First-principles data

cubic calcium fluoride, hydrogen-vacancy pair (H_i–Vac_F), net charge 0 e by r²SCAN (remark: such values missed their lab check, which had only other elements; the H fills the vacancy) => Ca 2p binding-energy shift from the defect-free crystal in the initial-state approximation (average of 4 atoms 2.4 Å from the defect center) -0.03 eV, F 1s binding-energy shift from the defect-free crystal in the initial-state approximation (average of 6 atoms 2.7 Å from the defect center) 0.03 eV, F 1s binding-energy shift from the defect-free crystal in the initial-state approximation (average of 5 atoms 3.8 Å from the defect center) 0.00 eV